## monoclinic CNZr2 (C2/c, no. 15)
r2SCAN meta-GGA results
perceptual lightness L*: 55
CIELAB a*: 18
colour coordinate b*: 4
chroma C*: 19